DFT results

Compound & System & Functional & Remark & avg. bond length (stretching bonds) [Å] \\
\hline
low-cristobalite SiO$_{2}$(101) (single-silanol coverage: 4.9 nm⁻²) & band of the C-H stretch of CH bonded to two C and Hf (4 modes per cell) at the reacting site after the step O-H* + Hf(MeCp)2Me(OMe) → O-Hf(MeCp)Me(OMe)* + MeCpH, computational cell 1.6 nm² in area & rev-vdW-DF2 & the product may have lower forms & 1.090 \\